First-principles data

tetragonal lithium calcium arsenide (LiCaAs) [P4/nmm]
functional: MS-B86bl
mean atomic volume: 29.2 Å3/atom

γ-InSe [R3m]
functional: r2SCAN+D4
mean atomic volume: 29.8 Å3/atom